DFT results

## amorphous In-Zn mixed oxide with a molar In-to-Zn ratio of 2:1, O atom (neighbours Zn at 1.95 Å (which has 4 O), Zn at 1.99 Å (4 O), In at 2.14 Å (5 O), In at 2.52 Å (6 O); 3.9 Å from the defect) at an O vacancy (charge +2; the missing O was bonded to 4 In; nearest metals In at 2.3 Å, In at 2.4 Å, In at 2.5 Å, In at 2.8 Å and Zn at 3.4 Å)
HSE06 on r²SCAN geometries results
remark: such values missed their lab check; a learned potential made the glass; the sign means little, as η is near 1
NQCC C_Q for ¹⁷O: 1.49 MHz
quadrupole asymmetry parameter η: 0.92

## amorphous Ga-Zn mixed oxide with a molar Ga-to-Zn ratio of 1:1, O atom (bonded to 1 Ga and 2 Zn; 3.60 Å from the defect) at an O vacancy holding two H (charge +2; as one H on metal and a hydroxyl; the missing O was bonded to 2 Ga and 1 Zn; nearest metals Zn at 1.7 Å, Ga at 1.8 Å, Ga at 3.0 Å, Ga at 3.1 Å and Ga at 3.6 Å)
HSE06 on r²SCAN geometries results
remark: such values missed their lab check; a learned potential made the glass; includes a lasting rearrangement of the glass
NQCC C_Q for ¹⁷O: 4.80 MHz

## amorphous 2:3:1 indium-gallium-zinc oxide, O atom (bonded to 2 In and 1 Ga; to 2 In and 2 Ga without the defect; 2.13 Å from the defect) at an O vacancy holding one H (charge +1; as H on metal; the missing O was bonded to 1 In, 1 Ga and 2 Zn; nearest metals Zn at 1.9 Å, Zn at 2.0 Å, Ga at 2.1 Å, In at 2.4 Å and In at 3.3 Å)
HSE06 on r²SCAN geometries results
remark: such values missed their lab check; a learned potential made the glass; the sign means little, as η is near 1
NQCC C_Q for ¹⁷O: -4.07 MHz

## amorphous In-Ga mixed oxide with a molar In-to-Ga ratio of 2:1, O atom (bonded to 4 In; 3.54 Å from the defect) at interstitial H (charge -1; as a hydroxyl; nearest metals Ga at 2.3 Å, In at 2.4 Å, In at 2.5 Å, In at 2.7 Å and In at 2.8 Å)
LAK on r²SCAN geometries results
remark: such values missed their lab check; a learned potential made the glass; it may ionize in a larger cell; metals trap two of the electrons, and in HSE06 such forms are almost never as stable as charge +1
NQCC C_Q for ¹⁷O: 1.45 MHz

## amorphous 3:2:1 indium-gallium-zinc oxide, O atom (bonded to 1 In and 2 Ga; 2.95 Å from the defect) at interstitial H (charge +1; as a hydroxyl; nearest metals Zn at 2.3 Å, Ga at 2.4 Å, In at 2.6 Å, Ga at 3.0 Å and In at 3.0 Å)
HSE06 on r²SCAN geometries results
remark: such values missed their lab check; a learned potential made the glass
NQCC C_Q for ¹⁷O: 5.07 MHz

## amorphous In-Ga oxide (In:Ga = 1:5), O atom (bonded to 1 In and 2 Ga; to 2 Ga without the defect; 2.88 Å from the defect) at interstitial H (charge -1; as H on metal; nearest metals In at 1.8 Å, Ga at 2.5 Å, Ga at 2.7 Å, Ga at 2.9 Å and Ga at 3.0 Å)
HSE06 on r²SCAN geometries results
remark: such values missed their lab check; a learned potential made the glass; usually not the lowest form at this charge; the sign means little, as η is near 1
NQCC C_Q for ¹⁷O: -4.18 MHz

## amorphous In-Zn oxide (In:Zn = 5:1), O atom (of a hydroxyl; neighbours Zn at 1.91 Å (which has 5 O), In at 2.10 Å (5 O); H at 1.005 Å; 1.0 Å from the defect) at interstitial H (charge -1; as a hydroxyl; nearest metals Zn at 2.3 Å, Zn at 2.6 Å, In at 2.7 Å, In at 2.7 Å and In at 3.0 Å)
HSE06 on r²SCAN geometries results
remark: such values missed their lab check; a learned potential made the glass; it may ionize in a larger cell; metals trap two of the electrons, and in HSE06 such forms are almost never as stable as charge +1; includes a lasting rearrangement of the glass; the sign means little, as η is near 1
NQCC C_Q for ¹⁷O: -4.83 MHz
quadrupole asymmetry parameter η: 0.91

## amorphous In-Ga mixed oxide with a molar In-to-Ga ratio of 1:2, O atom (bonded to 2 In and 2 Ga at 1.90 to 2.36 Å), quenched structure 6, no defects
HSE06 on r²SCAN geometries results
remark: such values missed their lab check; a learned potential made the glass
NQCC C_Q for ¹⁷O: 2.08 MHz